According to MACE-MPA-0 (machine-learned potential), bromine at the chlorine position in SrO<sub>6</sub>Cl<sub>2</sub> (Fdd2) (1/8 substitution) has a substitution energy E<sub>sub</sub> of 0.30 eV.

At the HLE16 level, Ba<sub>2</sub>Ag<sub>2</sub>S<sub>2</sub>Se(001) surface (C2/m) (slab thickness = 11.9 Å) shows an ionization energy of 5.49 eV.

According to vdW-DF2, palladium at the niobium position in D022 NbAl<sub>3</sub> (1/9 substitution) has a substitution energy E<sub>sub</sub> of 0.84 eV.

According to GGA-PBEsol, arsenic at the sulfur position (next to 2 Mn and 1 Ta) in a sheet of TaMn<sub>2</sub>S<sub>6</sub> (1/18 substitution) (remark: doubtful: the result may have an error that comes from the set-up or the analysis) has a workfunction of 5.46 eV.

At the GGA-PBEsol level, ordered Ga<sub>0.4</sub>Al<sub>0.6</sub>P<sub>0.2</sub>As<sub>0.8</sub> (R3m) shows a V/N of 22.3 Å³ per atom.

At the r2SCAN+SOC level, Sc<sub>2</sub>Cu<sub>2</sub>Bi(101) surface (P4/mbm) (slab thickness = 8.4 Å) shows an electronic DOS in a window of about ±0.2 eV centered on the Fermi energy of 0.597 states/eV per atom.

According to BEEF-vdW, the (100) surface of SrIrCoB2 (I-4m2) (5.6 Å film) has a workfunction of 4.20 eV.

According to HSE, a neutral cadmium antisite on the magnesium site (site 4 of 4) in ordered Mg<sub>0.625</sub>Cd<sub>0.375</sub>S (P-4) (32 atoms/cell) has a mean outward NN displacement Δr around the defect of 0.085 Å and a largest displacement magnitude among host-lattice atoms of 0.086 Å.

At the GGA-PBEsol level, In<sub>3</sub>Al<sub>2</sub>N<sub>2</sub>P<sub>3</sub>(100) surface (Imm2) (slab thickness = 5.6 Å) shows an electron affinity of 4.55 eV.

At the r2SCAN+D3(BJ) level, a neutral Ru vacancy in V6RuPd (Pm-3) (32-atom cell, from the pure elements) shows an E<sub>form</sub> of 4.86 eV.

At the r²SCAN level, a neutral arsenic interstitial in Y<sub>8</sub>As<sub>4</sub>PSe<sub>3</sub> (R-3m) (32 atoms/cell) shows a largest displacement magnitude among host-lattice atoms of 1.960 Å.

At the r²SCAN level, Y<sub>5</sub>AuSe<sub>4</sub> (I4/m) shows a unit-cell edge length a of 9.171 Å, a c-axis lattice parameter of 5.829 Å, a mass density of 6.486 g/cm3, an average nearest-neighbor distance of 2.870 Å and a minimum atomic pair distance r<sub>min</sub> of 2.847 Å.

At the HSE level, IrAu<sub>2</sub>Zn<sub>5</sub>(100) surface (I4/mmm) (slab thickness = 6.0 Å) (remark: doubtful: the cells may differ in a second way, such as a distortion that only some of them made, so their differences needn't come from the stated change) shows a workfunction of 4.49 eV.

At the HSE06+D3(BJ) level, a sheet of VPtSe4 (C2/m) (2 layers) (remark: doubtful: this k-mesh is coarse for a metal) shows an ionization energy of 5.62 eV.

At the DFT-LDA level, ZrSn<sub>4</sub>S<sub>7</sub>Se<sub>3</sub> (P3m1) shows a calculated width of the largest electronic gap close to E<sub>F</sub> of 0.477 eV and a calculated energy separation between the highest filled and lowest empty states of 0.477 eV.

According to r²SCAN, Hg<sub>2</sub>SiS<sub>4</sub> (I-42m) has a heat of formation of -0.45 eV atom⁻¹.

According to r²SCAN, Ag2ClBr (I-42d) has a unit-cell edge length a of 6.096 Å and a c-axis lattice parameter of 12.28 Å.

According to rMS-RPBEl, a neutral molybdenum vacancy defect in HfTa<sub>2</sub>MoC<sub>4</sub> (I-4m2) (32 atoms/cell) has an electronic DOS in a window of about ±0.4 eV centered on the Fermi energy of 0.306 states/eV per atom.

At the r2SCAN+SOC level, the (100) surface of CaPdGa2Ge (I4mm) (4.1 Å film) (remark: doubtful: it includes the strain energy of another functional's geometry) shows a surface energy of 1.02 J/m^2.

According to GGA-PBEsol, a neutral aluminum vacancy defect in Heusler ScAu<sub>2</sub>Al (32 atoms/cell) has an electronic DOS in a window of about ±0.4 eV centered on the Fermi energy of 0.444 states/eV per atom.

At the GGA-PBEsol level, Co<sub>3</sub>IrAl<sub>3</sub>Ga (Pmmm) shows a formation energy referenced to the Pmmm phases of Co<sub>3</sub>IrAl<sub>4</sub> and Co<sub>3</sub>IrGa<sub>4</sub> of -17.48 meV/atom, a polycrystalline Poisson's ratio ν (Hill average) of 0.274, a longitudinal wave velocity of the polycrystalline aggregate of 6.250 km s⁻¹, an aggregate shear-wave velocity V<sub>S</sub> of 3.489 km s⁻¹ and a Debye temperature Θ<sub>D</sub> from the average sound velocity of 506.4 K.

According to r²SCAN, Na<sub>2</sub>NiPbO<sub>4</sub> (P2/m) has a unit-cell edge length a of 5.441 Å, a lattice parameter b of 3.235 Å, a c-axis lattice parameter of 5.671 Å and a conventional unit cell angle β of 108.1 °.

At the WC level, the (110) surface of Ta2MoPd (P4/mmm) (11.4 Å film) (remark: doubtful: it includes the strain energy of another functional's geometry) shows a surface energy of 2.40 J/m^2.

According to LAK, La4PoTe3 (Pm-3m) (remark: doubtful: it includes the strain energy of another functional's geometry) has a formation energy referenced to the Fm-3m phases of LaPo and LaTe of 6.223 meV/atom.